DFT results

Compound, Symmetry, Method, Result
BaTeO3, P21/c, r2SCAN shifted to the HSE06 gap, refractive index at 589 nm in a direction 12° from the a axis 1.83; n_b(589 nm) 1.92; n(589 nm) at 25° from c 1.96
NbAlCl8, Cmcm, r2SCAN+rVV10, Nb quadrupolar coupling constant C_Q (absolute value) 78.3 MHz; highest pure quadrupole resonance frequency of niobium 12.8 MHz